Computed values

| Crystal | Space group | Case | Theory | Remark | Highest-frequency Γ mode without LO–TO splitting [cm^-1] |
|---|---|---|---|---|---|
| Pd1 Pt1 Ru1 V1 | #47 | - | r2SCAN meta-GGA | without LO-TO splitting | 227 |
| Eu1 I1 O4 Y2 | #123 | fixed EuSb2O4I cell | DFT (PBEsol) | without LO-TO splitting | 550 |
| In1 N1 Y3 | #221 | - | MACE-MPA-0 (machine-learned potential) | without LO-TO splitting | 300 |
| LaYPt2 | Amm2 | +0.8% biaxial strain in the (001) plane | MACE-MPA-0 (machine-learned potential) | without LO-TO splitting | 131 |
| Ge1 S2 Se2 Si1 | #5 | - | PET-OMat-S (machine-learned potential) | without LO-TO splitting | 496 |
| Ru2AgCu5 | P4/mmm | - | DFT (PBEsol) | without LO-TO splitting | 249 |
| In2 N1 Zr2 | #166 | - | DFT (PBEsol) | without LO-TO splitting | 530 |
| Ge2 Si1 Sn5 | #35 | biaxial ε∥ = -3%, (001) plane | DFT (PBEsol) | without LO-TO splitting | 352 |